Calculations on a (100)-oriented surface of Pb5STe4 [C2/m, no. 12] (12.9 Å film) with LDA yield a CBM depth below vacuum of 4.22 eV.
With LDA, we obtain for a (11-20)-oriented surface of Al3AsGaSb3 [P3m1, no. 156] (4.3 Å film) a CBM depth below vacuum of 3.93 eV.
Calculations on the (11-20) surface of InGaAl3Sb5 [R3m] (8.8 Å film) with HISS yield a CBM depth below vacuum of 3.87 eV.
Calculations on the (100) surface of MgTl2SiSe4 [I-42m] (11.9 Å film) with GGA-PBEsol yield a CBM depth below vacuum of 4.91 eV.
Calculations on a (100)-oriented surface of BrK3O [P4/mbm, no. 127] (7.3 Å film) with HISS yield a CBM depth below vacuum of 0.80 eV.
Calculations on the (11-20) surface of InSbTe2 [R3m] (10.7 Å film) with HSE06 yield a CBM depth below vacuum of 3.93 eV.
With LDA, we obtain for the (100) surface of La2SnSe5 [Pbam] (4.0 Å film) a CBM depth below vacuum of 5.37 eV.
Calculations on the (110) surface of TaN [I41md] (17.4 Å film) with HISS+SOC yield a CBM depth below vacuum of 2.31 eV.
With LDA, we obtain for a (101)-oriented surface of Ge2Si [I4_1/amd, no. 141] (3.9 Å film, hydrogen-capped) a CBM depth below vacuum of 3.17 eV.
Calculations on a (100)-oriented surface of CdFrP [P4/nmm, no. 129] (9.0 Å film) with GGA-PBEsol yield a CBM depth below vacuum of 2.68 eV.
Calculations on a (001)-oriented surface of Al2GeO5 [Cmcm, no. 63] (14.2 Å film) with GGA-PBEsol yield a CBM depth below vacuum of 4.75 eV.
With HSE06, we obtain for a (11-20)-oriented surface of NiAs-type magnesium telluride (12.5 Å film) a CBM depth below vacuum of 3.84 eV.
With GGA-PBEsol, we obtain for a (010)-oriented surface of AsCa2NZn [P2_1/m, no. 11] (5.7 Å film) a CBM depth below vacuum of 2.93 eV.
Calculations on a sheet of MnC2O6 [R-3] (4 layers) with rVV10 yield a CBM depth below vacuum of 6.25 eV.
Calculations on a (100)-oriented surface of Cl4MgTl2 [C2/m, no. 12] (11.6 Å film) with MS0 yield a CBM depth below vacuum of 2.87 eV.
Calculations on a (100)-oriented surface of Ag2AlBSe4 [I-4, no. 82] (5.8 Å film) with GGA-PBEsol yield a CBM depth below vacuum of 4.37 eV.